[HSE06] α-alumina [R-3c, #167], iron interstitial, charge +1, spin 3/2, about Ci symmetry, nucleus: Al with 6 O at 1.83 to 2.03 Å, 2.82 Å from the atom with the most spin, mean of 2 alike (remark: the isotropic part lacks core polarization): isotropic ²⁷Al hyperfine coupling a = 0.24 MHz, axial ²⁷Al hyperfine coupling b (A∥ = a + 2b) = 0.82 MHz
[r2SCAN on HSE06 geometries] wurtzite AlN [P63mc], As on Al's site, charge -1, spin 1/2, about Cs symmetry, nucleus: Al with 4 N at 1.82 to 1.91 Å, 3.43 Å from the atom with the most spin (remark: this charge is never the stable one; the isotropic part lacks core polarization): isotropic ²⁷Al hyperfine coupling a = -6.36 MHz, axial ²⁷Al hyperfine coupling b (A∥ = a + 2b) = 1.13 MHz